* MgPdPt4As [P4/mmm]: r²SCAN mean Bader charge on magnesium atoms 1.66 e, mean Bader charge on palladium atoms -0.29 e, mean Bader charge on platinum atoms -0.46 e, mean Bader charge on arsenic atoms 0.46 e
* BaCmF5 [#15]: r²SCAN mean Bader charge on barium atoms 1.74 e, mean net Bader charge per curium atom 2.33 e, mean Bader charge on fluorine atoms -0.81 e
* V8Ge2C3N3 [#164]: r²SCAN mean Bader charge on vanadium atoms 1.46 e, mean Bader charge on germanium atoms -0.78 e, mean Bader charge on carbon atoms -1.67 e, mean Bader charge on nitrogen atoms -1.71 e
* Zr4UN5 [#87]: r²SCAN mean Bader charge on uranium atoms 1.94 e, mean Bader charge on zirconium atoms 1.91 e, mean Bader charge on nitrogen atoms -1.91 e
* C8H5FeNO2S [P-1]: r2SCAN+rVV10 mean Bader charge on nitrogen atoms -1.30 e, mean Bader charge on hydrogen atoms 0.12 e, mean Bader charge on iron atoms 0.90 e, mean Bader charge on carbon atoms 0.25 e, mean Bader charge on oxygen atoms -1.20 e, mean Bader charge on sulfur atoms 0.16 e
* AcIn2CsBr6 [#146]: r2SCAN+rVV10 mean Bader charge on cesium atoms 0.85 e, mean Bader charge on indium atoms 0.72 e, mean Bader charge on actinium atoms 2.16 e, mean Bader charge on bromine atoms -0.74 e
* Ag5CsF8 [#12]: r²SCAN mean Bader charge on cesium atoms 0.92 e, mean Bader charge on silver atoms 0.96 e, mean Bader charge on fluorine atoms -0.71 e
* Ba2SnAs2 [P21/c]: r2SCAN+rVV10 mean Bader charge on barium atoms 1.31 e, mean Bader charge on tin atoms 0.10 e, mean Bader charge on arsenic atoms -1.36 e
* IrSr [#194]: r²SCAN mean Bader charge on strontium atoms 1.34 e, mean Bader charge on iridium atoms -1.34 e
* HfPd3Al2 [P-3m1]: r²SCAN mean Bader charge on hafnium atoms 1.77 e, mean Bader charge on palladium atoms -1.59 e, mean Bader charge on aluminum atoms 1.50 e
* C8H20AlNO [#2]: r2SCAN+rVV10 mean Bader charge on nitrogen atoms -0.55 e, mean Bader charge on hydrogen atoms 0.01 e, mean Bader charge on aluminum atoms 2.44 e, mean Bader charge on carbon atoms -0.11 e, mean Bader charge on oxygen atoms -1.16 e
* CuRb2ICl3 [#41]: r2SCAN+U+rVV10 mean Bader charge on rubidium atoms 0.85 e, mean Bader charge on copper atoms 0.92 e, mean Bader charge on iodine atoms -0.57 e, mean Bader charge on chlorine atoms -0.69 e
* TiRh5Zn2 [I4/mmm]: r²SCAN mean Bader charge on titanium atoms 1.58 e, mean Bader charge on rhodium atoms -0.47 e, mean Bader charge on zinc atoms 0.39 e
* TmIn3 [Pm-3m]: r²SCAN mean Bader charge on thulium atoms 1.38 e, mean Bader charge on indium atoms -0.46 e
* HgCu2GeTeS3 [#8]: r²SCAN mean Bader charge on copper atoms 0.48 e, mean Bader charge on mercury atoms 0.46 e, mean Bader charge on germanium atoms 1.09 e, mean Bader charge on tellurium atoms -0.21 e, mean Bader charge on sulfur atoms -0.77 e
* Al2GaSc9 [#123]: r²SCAN mean Bader charge on scandium atoms 0.93 e, mean Bader charge on gallium atoms -2.37 e, mean Bader charge on aluminum atoms -2.37 e
* NbPdSe5 [Cmcm]: r2SCAN+rVV10 mean Bader charge on palladium atoms 0.25 e, mean Bader charge on niobium atoms 1.70 e, mean Bader charge on selenium atoms -0.39 e
* Pd2TlS3 [#164]: r²SCAN mean Bader charge on thallium atoms 0.63 e, mean Bader charge on palladium atoms 0.39 e, mean Bader charge on sulfur atoms -0.47 e
* Zn2Cr5(PO4)6 [P-1]: r2SCAN+U mean Bader charge on zinc atoms 1.43 e, mean Bader charge on chromium atoms 1.91 e, mean Bader charge on phosphorus atoms 3.89 e, mean Bader charge on oxygen atoms -1.49 e
* Na2BSO4F3 [P-1]: r²SCAN mean Bader charge on sodium atoms 0.91 e, mean Bader charge on boron atoms 2.50 e, mean Bader charge on sulfur atoms 4.08 e, mean Bader charge on oxygen atoms -1.46 e, mean Bader charge on fluorine atoms -0.86 e
* EuMg2Si2 [I4/mmm]: r²SCAN mean Bader charge on europium atoms 1.28 e, mean Bader charge on magnesium atoms 1.51 e, mean Bader charge on silicon atoms -2.15 e
* Ag2MgSrGe [#44]: r²SCAN mean Bader charge on strontium atoms 1.41 e, mean Bader charge on magnesium atoms 1.47 e, mean Bader charge on silver atoms -0.80 e, mean Bader charge on germanium atoms -1.28 e
* FeMn3V4 [#47]: r²SCAN mean Bader charge on vanadium atoms 0.63 e, mean Bader charge on manganese atoms -0.57 e, mean Bader charge on iron atoms -0.81 e
* Ga2CuMg3Y3 [#189]: r²SCAN mean Bader charge on yttrium atoms 1.51 e, mean Bader charge on magnesium atoms 1.31 e, mean Bader charge on copper atoms -3.16 e, mean Bader charge on gallium atoms -2.65 e
* YZr [Pmmn]: r²SCAN mean Bader charge on yttrium atoms 0.54 e, mean Bader charge on zirconium atoms -0.54 e
* Ga4Rh4La3 [#12]: r²SCAN mean Bader charge on lanthanum atoms 1.55 e, mean Bader charge on rhodium atoms -1.04 e, mean Bader charge on gallium atoms -0.12 e
* CrB2 [#194]: r²SCAN mean Bader charge on chromium atoms 0.99 e, mean Bader charge on boron atoms -0.50 e
* Ga4Ti3Hf2 [#14]: r²SCAN mean Bader charge on hafnium atoms 1.35 e, mean Bader charge on titanium atoms 1.17 e, mean Bader charge on gallium atoms -1.56 e
* SnCdAg2S4 [#31]: r2SCAN+rVV10 mean Bader charge on silver atoms 0.43 e, mean Bader charge on cadmium atoms 0.95 e, mean Bader charge on tin atoms 1.59 e, mean Bader charge on sulfur atoms -0.85 e
* SnAl2Pd8 [#71]: r²SCAN mean Bader charge on palladium atoms -0.58 e, mean Bader charge on aluminum atoms 1.87 e, mean Bader charge on tin atoms 0.87 e
* PtPdAgF6 [#102]: r²SCAN mean Bader charge on silver atoms 0.87 e, mean Bader charge on palladium atoms 1.00 e, mean Bader charge on platinum atoms 1.87 e, mean Bader charge on fluorine atoms -0.62 e
* double perovskite TaLa2NaO6: r²SCAN mean Bader charge on sodium atoms 0.87 e, mean Bader charge on lanthanum atoms 2.16 e, mean Bader charge on tantalum atoms 2.96 e, mean Bader charge on oxygen atoms -1.36 e